Simulation summary

HSE06 predicts that O(i) in luzonite Ga0.75Al0.25As (ordered alloy) has a distance from the O atom to its nearest neighbour, Al (charge 0) of 1.70 Å and a distance from the O atom to its nearest neighbour, Al (charge -2) of 1.84 Å.